Computed values

RbLaO2(10-14) [R-3m] on CdTe(110) [F-43m]; r2SCAN+rVV10 with HSE06 band edges; valence band lineup (film measured from the substrate) -0.825 eV; conduction band lineup (film measured from the substrate) 2.63 eV
P63mc BeO(11-20) on R-3m RbHoSe2(10-14); r2SCAN+rVV10 with HSE06 band edges (remark: 4f levels left out); valence band lineup (film measured from the substrate) -3.28 eV; conduction band lineup (film measured from the substrate) 3.75 eV
Fm-3m MgO(100) on I4/mmm Ba2PbO4(001); r2SCAN+rVV10 with HSE06 band edges; valence band lineup (film measured from the substrate) -0.0213 eV; conduction band lineup (film measured from the substrate) 4.26 eV
Pnma BaCO3(101) on Fm-3m ZrO2(110), fit 2; r2SCAN+rVV10 with HSE06 band edges; valence band lineup (film measured from the substrate) -1.03 eV; conduction band lineup (film measured from the substrate) 0.242 eV
CaO(100) [Fm-3m] on CdCN2(01-12) [R-3m]; r2SCAN+rVV10 with HSE06 band edges; valence band lineup (film measured from the substrate) -0.949 eV; conduction band lineup (film measured from the substrate) 0.766 eV
Li2CeP2(0001) [P-3m1] on Bi2Se3(0001) [R-3m]; r2SCAN+rVV10 with HSE06 band edges; valence band lineup (film measured from the substrate) 0.882 eV; conduction band lineup (film measured from the substrate) 2.10 eV
NaBr(100) [Fm-3m] on NaN3(01-12) [R-3m]; r2SCAN+rVV10 with HSE06 band edges; valence band lineup (film measured from the substrate) -0.455 eV; conduction band lineup (film measured from the substrate) -0.352 eV
Sb2Te2Se(0001) [R-3m] on CaMg2N2(0001) [P-3m1]; r2SCAN+rVV10 with HSE06 band edges; valence band lineup (film measured from the substrate) -0.200 eV; conduction band lineup (film measured from the substrate) -3.30 eV
CsGeI3(11-20) [R3m] on AlSb(110) [F-43m]; r2SCAN+rVV10 with HSE06 band edges; valence band lineup (film measured from the substrate) -1.00 eV; conduction band lineup (film measured from the substrate) -1.49 eV
InSb(110) [F-43m] on OsSi(110) [P213]; r2SCAN+rVV10 with HSE06 band edges; valence band lineup (film measured from the substrate) -0.600 eV; conduction band lineup (film measured from the substrate) -1.31 eV
B4C(010) [Cm] on InGaSb2(100) [P-4m2] [zincblende (110)]; r2SCAN+rVV10 with HSE06 band edges; valence band lineup (film measured from the substrate) -1.80 eV; conduction band lineup (film measured from the substrate) 1.87 eV
Fd-3m La2Hf2O7(110) on F-43m BN(110); r2SCAN+rVV10 with HSE06 band edges; valence band lineup (film measured from the substrate) -0.815 eV; conduction band lineup (film measured from the substrate) -0.703 eV
C(110) [Fd-3m] on HfO2(110) [Fm-3m]; r2SCAN+rVV10 with HSE06 band edges; valence band lineup (film measured from the substrate) 2.96 eV; conduction band lineup (film measured from the substrate) 2.83 eV; vs lab value: the interface of C with HfO2: valence band offset 2.6 eV (C's edge is the higher, 120 C ALD film on H-terminated diamond), conduction band offset 2.7 eV (in size, 120 C ALD film on H-terminated diamond)
P63/mmc SrAgP(10-10) on Pnnm FeAs2(101); r2SCAN+rVV10 with HSE06 band edges; valence band lineup (film measured from the substrate) 0.297 eV; conduction band lineup (film measured from the substrate) -0.0842 eV
ScAl3N4(010) [Cm] [wurtzite (11-20)] on CoCr2O4(111) [Fd-3m]; r2SCAN+rVV10 with HSE06 band edges; valence band lineup (film measured from the substrate) -0.431 eV; conduction band lineup (film measured from the substrate) 0.756 eV
Sb2S3(101) [Pnma] on BaTiO3(100) [Amm2], lattice match 2; r2SCAN+rVV10 with HSE06 band edges; valence band lineup (film measured from the substrate) 2.29 eV; conduction band lineup (film measured from the substrate) 0.563 eV